First-principles data

When Pd₅Pt₄ in C2/m is calculated with r2SCAN, the mean bond length between the Pt site and its 12 nearest neighbours is 2.774 Å.
When PtCu5 in P2/m is calculated with PBEsol, the mean bond length between the Pt site and its 12 nearest neighbours is 2.599 Å.
We ran PBEsol on Ni₃Ag₂PtCu₉ in Cm and found that its mean bond length between the Pt site and its 12 nearest neighbours is 2.634 Å.
When Pt₃Ni₄ in C2/m is calculated with r2SCAN, the mean bond length between the Pt site and its 12 nearest neighbours is 2.634 Å.
We ran PBEsol on Ru₄PtRh₃Co₆ in Pm and found that its mean bond length between the Pt site and its 12 nearest neighbours is 2.650 Å.
We ran r2SCAN on Pt₃Au₈ in C2/m and found that its mean bond length between the Pt site and its 12 nearest neighbours is 2.877 Å.
When PtAgRu₆ in P2/m is calculated with PBEsol, the mean bond length between the Pt site and its 12 nearest neighbours is 2.738 Å.